Calculated properties

When orthorhombic Sr2Mg4BiSb3 (space group No. 38) is calculated with PBEsol+D3(BJ) (remark: doubtful: the cell and its end members may not have kept one structure), the energy relative to the composition-weighted average of SrMg2Bi2 and SrMg2Sb2 in their I4/mmm forms is 0.924 meV per atom.
When orthorhombic SrMg2BiSb (space group No. 63) is calculated with WC (remark: doubtful: it includes the strain energy of another functional's geometry), the energy relative to the composition-weighted average of SrMg2Bi2 and SrMg2Sb2 in their I4/mmm forms is 1.314 meV per atom.